Calculated properties

Task: estimate the LDA result for the (110) surface of AuCu (space group Pm-3m) (6.5 Å film).
Answer: computed E$_{g}$ 0.0 eV

Q: What does HISS+SOC give for a two-dimensional crystal of TlHCl$_{2}$ (space group #11) (3L)?
A: The computed E$_{g}$ is 4.2 eV.

Task: estimate the HISS result for D019 Ir$_{3}$W.
Answer: computed E$_{g}$ 0.0 eV

Task: estimate the r²SCAN+SOC result for the (101) surface of Ti5AlPb2 (space group I4/mcm) (6.9 Å film).
Answer: computed E$_{g}$ 0.0 eV

Task: estimate the HSE result for ordered ZrTa$_{0.5}$Nb$_{0.5}$Ni$_{2}$Ge$_{4}$ (space group #107).
Answer: computed E$_{g}$ 0.0 eV

Task: estimate the GW (G0W0@r²SCAN) result for VScP$_{2}$O$_{8}$ (space group #12).
Answer: computed E$_{g}$ 3.2 eV

Q: What does SCAN+rVV10 give for Rh$_{2}$O$_{3}$(II)?
A: The computed E$_{g}$ is 1.3 eV.
In the lab, Rh2O3 (corundum, R-3c) shows an optical gap of 1.22 eV (298 K, indirect, reflectance).

Task: estimate the HISS result for a (11$\bar{2}$0) slab of Sn$_{2}$GeSe$_{3}$ (space group #156) (t$_{film}$ = 8.2 Å).
Answer: computed E$_{g}$ 1.4 eV

Q: What does vdW-DF-cx give for a (100) slab of Al$_{4}$Ni$_{2}$CoIr (space group #107) (t$_{film}$ = 10.0 Å)?
A: The computed E$_{g}$ is 0.0 eV.

Q: What does HSE give for monoclinic V6C5 (space group C2/m)?
A: The computed E$_{g}$ is 0.0 eV.
Experiment gives V6C5 (phase not stated) a band gap of 0 eV (metallic, no gap).

Q: What does HISS give for a (100) slab of GaRh$_{2}$YSi (space group #129) (t$_{film}$ = 8.1 Å)?
A: The computed E$_{g}$ is 0.0 eV.

Task: estimate the HSE result for a thin (110)-oriented layer of Ru$_{3}$Ti$_{5}$ (approx. thickness 9 Å, Ni instead of the outermost Ru).
Answer: computed E$_{g}$ 0.0 eV

Task: estimate the r²SCAN result for a thin (0001)-oriented layer of Co$_{2}$Fe$_{2}$Ge (~12 Å thick, indexed on the ordered crystal's axes, outermost Fe replaced by Ru).
Answer: computed E$_{g}$ 0.0 eV

Q: What does r²SCAN give for a (10$\bar{1}$0) slab of CoMnGe (space group #189) (t$_{film}$ = 10.5 Å)?
A: The computed E$_{g}$ is 0.0 eV.

Task: estimate the LDA result for the (0001) surface of CrAl3 (space group P63/mmc) (4.5 Å film).
Answer: computed E$_{g}$ 0.0 eV

Task: estimate the HSE12 result for a (10$\bar{1}$0) slab of InCuPd$_{2}$Sc$_{4}$ (space group #166) (t$_{film}$ = 5.4 Å).
Answer: computed E$_{g}$ 0.0 eV

Q: What does PBEsol+DMFT give for AuCo$_{2}$Sc$_{4}$ (space group #166)?
A: The computed E$_{g}$ is 0.0 eV.

Q: What does PBEsol+DMFT give for a (11$\bar{2}$0) slab of PtCo$_{2}$Te$_{6}$ (space group #162) (t$_{film}$ = 13.4 Å)?
A: The computed E$_{g}$ is 0.0 eV.

Q: What does LDA give for a (110) slab of Ag$_{3}$Sc$_{2}$ (space group #139) (t$_{film}$ = 9.8 Å)?
A: The computed E$_{g}$ is 0.0 eV.

Q: What does HSE12s give for a thin (110)-oriented layer of Al$_{5}$Cu$_{2}$Ni$_{2}$Ru (~8 Å thick, indexed on the ordered crystal's axes, outermost Al replaced by Ti)?
A: The computed E$_{g}$ is 0.0 eV.

Q: What does r²SCAN give for a (110) slab of PdPtCo$_{2}$ (space group #123) (t$_{film}$ = 9.3 Å)?
A: The computed E$_{g}$ is 0.0 eV.

Q: What does vdW-DF3-opt1 give for Mo$_{3}$S$_{3}$SeTe$_{2}$ (space group #8)?
A: The computed E$_{g}$ is 0.7 eV.

Q: What does GGA-PBEsol give for a (100) slab of In$_{6}$P$_{5}$As (space group #5) (t$_{film}$ = 18.8 Å)?
A: The computed E$_{g}$ is 0.8 eV.

Task: estimate the rVV10 result for a two-dimensional crystal of P$_{2}$S$_{3}$ (space group #31) (3L).
Answer: computed E$_{g}$ 2.2 eV